Computed values

Y₂O₃ containing an isolated titanium atom at chemical potential Δμ(O) = −3.3 eV by VASP (HSE06 single points, Freysoldt) (remark: Fermi level 2 eV below the conduction edge) => ΔEf 0.643 eV
three-coordinated O vacancy next to the Sc dopant in HfO₂ (Δμ(O) = −1 eV) by VASP (PBEsol, Makov-Payne) (remark: Fermi level 2 eV below the conduction edge) => ΔEf 2.57 eV